## CuCo₄, (110)-oriented film, about 12 Å thick ({210} on the underlying cubic axes), with Ru for the outermost Co
DFT (PBEsol) results
net magnetic moment μ: 1.28 Bohr magnetons per atom

## Al₂InAs₃ in Pmn2₁
DFT (PBEsol) results
CBM effective mass: 0.07 m0

## PdSi₃P₂ in P1, Ge_Si defect (site 6 of 6), 1 in 18
TM results
remark: doubtful: the cell isn't fully relaxed
substitution energy: 0.33 eV

## InCrGaF6 in C2, neutral Ga interstitial, 27-atom cell
PBEsol+DMFT results
largest lasting magnetic moment of any d shell in the paramagnetic regime: 3.934 μB
largest unscreened (instantaneous) d-shell local moment: 3.963 μB